{"compound": "C15 HfCo2", "measured": "bulk modulus 167 GPa", "method": "r²SCAN", "normalized volume derivative of the magnetic moment, (V/M)(dM/dV)": 1.53, "K [GPa]": 184}
{"compound": "Y12Al7Ge", "space_group": "I4/mcm, tetragonal", "method": "r²SCAN", "normalized volume derivative of the magnetic moment, (V/M)(dM/dV)": 1.00, "K [GPa]": 61.6}
{"compound": "ScHf2Ir4Zn", "space_group": "R-3m", "method": "r²SCAN", "normalized volume derivative of the magnetic moment, (V/M)(dM/dV)": 3.11, "K [GPa]": 212}
{"compound": "Tm2Ni3B6", "space_group": "Cmmm", "method": "r²SCAN", "remark": "4f moments left out", "normalized volume derivative of the magnetic moment, (V/M)(dM/dV)": 6.82, "K [GPa]": 202}
{"compound": "EuPb", "space_group": "P4/mmm, tetragonal", "method": "r²SCAN", "normalized volume derivative of the magnetic moment, (V/M)(dM/dV)": 0.03, "K [GPa]": 38.5}
{"compound": "Ni3O2(BO3)", "space_group": "P2/m", "method": "r2SCAN+U", "normalized volume derivative of the magnetic moment, (V/M)(dM/dV)": 0.31, "K [GPa]": 191}
{"compound": "BaV7O9", "space_group": "P4/mmm", "method": "r2SCAN+U", "normalized volume derivative of the magnetic moment, (V/M)(dM/dV)": 1.08, "K [GPa]": 165}
{"compound": "Ti5V", "space_group": "Amm2", "method": "r²SCAN", "normalized volume derivative of the magnetic moment, (V/M)(dM/dV)": 1.81, "K [GPa]": 106}